Simulation summary

When non-crystalline Zr16.4Ti12.8Nb3.6O67.3 is calculated with r2SCAN+rVV10 (remark: a learned potential made the glass), the k_min(300 K) in the Cahill-Pohl model is 1.1 W m⁻¹ K⁻¹, the Cahill minimum lattice thermal conductivity κ_min at high temperature is 1.3 W m⁻¹ K⁻¹, the longitudinal wave velocity is 5.93 km/s and the transverse sound velocity vt is 3.10 km/s.
We ran r2SCAN+rVV10 on non-crystalline Si26.7B14.4O26.5N32.4 (remark: a learned potential made the glass) and found that its average Born effective charge of B is 2.08 e, its average Born effective charge of N is -2.12 e, its average Born effective charge of O is -1.80 e and its average Born effective charge of Si is 3.25 e.